Calculated properties

formula; space group; system; method; remark; result
CaGe2O5; Pbam; -; r²SCAN+rVV10; -; "theoretical widest gap in the density of states around EF 3.838 eV; theoretical energy separation between the highest filled and lowest empty states 3.838 eV"
(010)-oriented ordered CdS0.2Se0.4Te0.4 surface; Cm; 8.8 Å film; HISS; -; ionisation energy 6.3 eV
(010)-oriented Al4Cu5Co surface; C2/m; 5.9 Å film; r2SCAN; -; "mean distance to the closest neighbouring atom 2.447 Å; slab thickness between the outermost nuclei 4.220 Å; minimum distance between any two atoms 2.431 Å"
Cu6AgIr; P4/mmm; silver-site cadmium (Cd_Ag), 1 in 4; r²SCAN+SOC; -; electronic DOS in a window of about ±0.4 eV centered on the Fermi energy 0.528 states/eV per atom
GaCu2CaGe; Imm2; -; r2SCAN; -; mean atomic volume 17 Å³ per atom
Al3Zn5La2; P-4m2; neutral missing aluminum atom (v_Al) (5-fold site), 30-atom cell; PBEsol; -; electronic DOS in a window of about ±0.4 eV centered on the Fermi energy 0.538 states/eV per atom
(110)-oriented AlNiGe surface; F-43m; 3.9 Å film; r2SCAN; doubtful; electron work function 4.7 eV
Ti4Si3Ge; P2/m; -; HISS; -; electronic DOS in a window of about ±0.4 eV centered on the Fermi energy 0.363 states/eV per atom